DFT results

CaSb3F15 (P212121) by r²SCAN => nearest neighbours (Sb–F) 1.86 Å, nearest neighbours (Ca–F) 2.28 Å